First-principles data

the gas-phase reaction In(nacnac) → In + nacnac (nacnac: N,N'-dimethyl-2,4-pentanediiminato) was studied in a collision-limit estimate on r²SCAN-D4//PBE0-D3(BJ) (remark: not checked against measurements; spin-orbit coupling is treated only roughly), where its log10 of an upper bound on the high-pressure rate constant in s⁻¹ (200 °C) equals -17.9, its log10 of an upper bound on the high-pressure rate constant in s⁻¹ (300 °C) equals -11.7 and its log10 of an upper bound on the high-pressure rate constant in s⁻¹ (400 °C) equals -7.3. Within r²SCAN, the chlorine-on-oxygen substitutional defect in amorphous indium-gallium-zinc oxide (In:Ga:Zn molar ratio of 2:2:1) (charge +1, as a chloride ion, with Cl bonded to Ga at 2.28 Å, In at 2.69 Å) (remark: a learned potential made the glass) is found to have a highest harmonic wavenumber of the defect's atoms, with the host held of 277 cm-1 and a Bader charge of that Cl of -0.65 e. Within PBEsol + Boltzmann transport with a constant mean free path, Pd7Se2 [P21/c] (r2SCAN structure, axes b < a < c) (remark: the same calculation in r2SCAN missed its lab check; the mean Hall coefficient's sign depends on the scattering that is assumed) is found to have an ordinary weak-field Hall coefficient at 295 K (negative if electron-like) (averaged over directions) of -1.16 ×10⁻¹⁰ m³/C. the gas-phase dissociation MoHF4 → MoHF3 + F was studied in CCSD(T)//ωB97X-D3(BJ) (remark: not checked against measurements), where its bond dissociation energy at 0 K equals 3.84 eV. Within r²SCAN+rVV10, tetragonal (P4mm) BaTiO<sub>3</sub>(001) sandwiched between RuO<sub>2</sub>-terminated SrRuO<sub>3</sub>(001) electrodes under short-circuit conditions (t<sub>FE</sub> = 17 cation layers, BaO-terminated, film strain ε<sub>xx</sub> = ε<sub>yy</sub> = -2%, cubic perovskite SrRuO<sub>3</sub> strained to the FE lattice, sharp interfaces, single domain) (remark: the same calculation in HSE06 missed its lab check; sensitive to spin; carriers spilled into the film in r2SCAN+rVV10, so barriers and fields reflect a pinned band edge, not the interface) is found to have an electron barrier (interface that the polarization points away from) of 1.31 eV, an electron barrier (interface that the polarization points toward) of 0.00 eV, a hole barrier (interface that the polarization points away from) of 0.95 eV and a hole barrier (interface that the polarization points toward) of 2.26 eV. Within ωB97M-V//ωB97X-D3(BJ), gaseous PtMe⁺ (singlet, cation of: methylplatinum) (remark: spin-contaminated; lacks the spin-orbit correction) is found to have an electronic energy of the triplet relative to the singlet of 0.27 eV. The reaction Ru(C5H5)* + H2 → RuH* + CpH on methylated amorphous SiO2 (a model of SiOCH), with 2.8 Si-CH3 and 1.4 OH per nm², carrying the product of O-H* + RuCp2 → O-Ru(C5H5)* + CpH (1.45 nm² surface unit cell) was studied in r²SCAN+rVV10 (remark: its electronic state is in doubt; one patch of a glass that a learned potential made; the slab may have a lower form), where its Bader charge of the reacting Ru atom at the transition state equals 0.84 e. Within HSE06, Sr on W's site in 2H-WS2 [P63/mmc] (remark: a further charge may be stable; a lower state may be missing) is found to have a lowest stable charge of -2 e.